Computed values

compound	case	theory	remark	result
fluorinated monoclinic HfO2(-111), with 18.3 F per nm²	surface Hf atom (bonded to 3 O and 3 F, and to Cl of the adsorbate; 2.1 Å below the adsorbate-free surface's top heavy atom) beside intact adsorbed TiCl4, coverage 0.76 per nm²	r2SCAN ΔSCF on r2SCAN+rVV10 geometries	its lab check passed, but had no case like this; the surface is metastable, as it has a lower form; partly dissociated, with a bond stretched by over 18%; its calibration, in a metal, may not carry over; a bond of the surface opens; less sure for a transition metal in a compound	binding energy Eb of the hafnium 4f7/2 level with respect to the vacuum level of the surface without adsorbates (calibrated to one measured line) 24.59 eV
(0001) surface of ruthenium with every fcc hollow occupied by one hydrogen atom	Hf atom (in C16H41HfN4, which has no bond to the surface; bonded to 4 N) of reacted Hf(NEt2)4 (turned into C16H41HfN4 (with H from the slab, with no bond to the surface)), θ = 0.63 nm⁻²	r2SCAN ΔSCF on r2SCAN+rVV10 geometries	its lab check passed, but had no case like this; its calibration, in a metal, may not carry over; other products may be lower; a charge-transfer final state, so the main line may lie higher; less sure for a transition metal in a compound	binding energy of the Hf 4f7/2 photoemission line (zero at the Fermi level, calibrated using one measured line) 16.07 eV
OH-terminated m-ZrO2(-111) (4.5 bridging OH nm⁻²)	Hf atom (in C10H10ClHf; bonded to Cl and 10 C, and to O of the surface) of reacted HfCp2Cl2 (split into C10H10ClHf (on O) and Cl (on Zr)), θ = 0.75 nm⁻²	r2SCAN ΔSCF on r2SCAN+rVV10 geometries	its lab check passed, but had no case like this; its calibration, in a metal, may not carry over; other products may be lower; less sure for a transition metal in a compound	binding energy Eb of the hafnium 4f7/2 level with respect to the vacuum level of the surface without adsorbates (calibrated to one measured line) 21.57 eV
amorphous SiO2 with 4.1 F per nm²	Hf atom (bonded to 4 N, and to O of the surface) of intact adsorbed Hf(NEt2)4, coverage 0.69 per nm²	HSE06 ΔSCF on r2SCAN+rVV10 geometries	its lab check passed, but had no case like this; one small patch, and a learned potential made the glass; the surface is metastable, as it has a lower form; its calibration, in a metal, may not carry over; less sure for a transition metal in a compound	binding energy Eb of the hafnium 4f7/2 level with respect to the vacuum level of the surface without adsorbates (calibrated to one measured line) 21.19 eV